{"formula": "AuGaTe2", "sg": "No. 122", "xc": "rev-vdW-DF2", "average volume per atom [Å³ per atom]": 31.2}
{"formula": "BaPBiO6", "sg": "No. 149", "case": "in the BaVBiO6 lattice", "xc": "r2SCAN+D3(BJ)-ATM", "lowest zone-center optical phonon frequency (negative if imaginary) [cm-1]": 86.30}
{"formula": "Ti4N3", "sg": "No. 139", "xc": "LDA", "electronic density of states near the Fermi level (within about 0.2 eV) [states/eV per atom]": 0.556}
{"formula": "rock-salt SrSe", "sg": "Fm-3m", "case": "-1.2% biaxial strain in the (001) plane", "xc": "DSH", "theoretical minimum direct band gap [eV]": 4.293, "measured": "unstrained SrSe (NaCl type, Fm-3m): smallest direct gap = 4.47 eV (single crystal, 2 K, direct gap at X point)"}
{"formula": "Ba4H4At3Br", "sg": "No. 107", "xc": "HSE", "theoretical energy band gap [eV]": 3.77}
{"formula": "LiMgInO3", "sg": "Imm2", "xc": "PET-OMat-S (machine-learned potential)", "average volume per atom [Å³ per atom]": 10.6}
{"formula": "Hf3S3SeTe2", "sg": "No. 157", "xc": "HSE06+D3(BJ)", "E_form [eV per atom]": -1.51}
{"formula": "CdZn4S4Se", "sg": "No. 160", "xc": "B3PW91", "theoretical energy band gap [eV]": 2.12}
{"formula": "V3Ru", "sg": "No. 225", "xc": "r²SCAN", "electronic density of states near the Fermi level (within about 0.2 eV) [states/eV per atom]": 0.553, "Fermi velocity averaged over the Fermi surface [10⁵ m/s]": 4.916, "direction-averaged Drude plasma frequency [eV]": 5.871, "direction-averaged resistivity scaling figure of merit (ρ_0λ) [10⁻¹⁶ Ω m²]": 8.813}
{"formula": "CaClI", "sg": "No. 12", "case": "-3% strain applied along the [001] axis", "xc": "HISS", "theoretical energy band gap [eV]": 5.82}
{"formula": "ScIn3O6", "sg": "No. 31", "xc": "r²SCAN", "maximum phonon frequency at Γ (simulation cell) [cm-1]": 631.5}
{"formula": "Cs2RbAlCl6", "sg": "Fm-3m", "xc": "GGA-PBEsol", "theoretical minimum direct band gap [eV]": 4.676}
{"formula": "CsAgTe", "sg": "P-6m2", "xc": "vdW-DF3-opt2", "effective mass of electrons [m_0]": 0.07}
{"formula": "BaPbSe2", "sg": "No. 194", "xc": "r²SCAN", "effective mass of electrons [m_0]": 0.25}
{"formula": "ZnPbF6", "sg": "No. 148", "case": "+3% strain applied along the [1-100] axis", "xc": "HSE", "lowest zone-center optical phonon frequency (negative if imaginary) [cm-1]": 74.54}
{"formula": "Ca2InSbO6", "sg": "No. 12", "case": "+1.6% biaxial strain parallel to (100), zero out-of-plane strain", "xc": "r2SCAN+D3(BJ)-ATM", "average high-frequency dielectric constant": 3.938, "isotropically averaged refractive index n(λ → ∞)": 1.984}
{"formula": "Hf2S", "sg": "No. 194", "case": "+2.4% biaxial strain parallel to (10-10), zero out-of-plane strain", "xc": "MACE-MPA-0 (machine-learned potential)", "elastic strain energy [meV/atom]": 21.82, "average in-plane normal stress (+ tensile, − compressive) [GPa]": 7.205}
{"formula": "ordered AlP0.75As0.25", "sg": "No. 115", "xc": "WC", "hole effective mass (harmonic mean over directions) [m_0]": 0.330}
{"formula": "RbK3Tl2I6", "sg": "No. 5", "xc": "r²SCAN", "average high-frequency dielectric constant": 3.396, "isotropically averaged refractive index n(λ → ∞)": 1.843}
{"formula": "Li3Lu2ScTe6", "sg": "No. 162", "xc": "r²SCAN", "average volume per atom [Å³ per atom]": 27.2}
{"formula": "ordered Ba0.8Ca0.2Te", "sg": "No. 139", "case": "ε_biax = +0.8% in the (110) plane", "xc": "GGA-PBEsol", "average volume per atom [Å³ per atom]": 40.5}
{"formula": "CsPbBr3", "sg": "No. 167", "case": "ε_biax = -1.5% in the (0001) plane", "xc": "GW (G0W0 from r2SCAN)", "theoretical minimum direct band gap [eV]": 3.310}
{"formula": "B5PAs3Sb", "sg": "No. 160", "xc": "GFN1-xTB (tight binding)", "incompressibility [GPa]": 151}
{"formula": "Ta2Nb2AsN3", "sg": "Pmm2", "case": "-1.6% biaxial strain in the (001) plane", "xc": "r²SCAN", "lowest zone-center optical phonon frequency (negative if imaginary) [cm-1]": 80.57}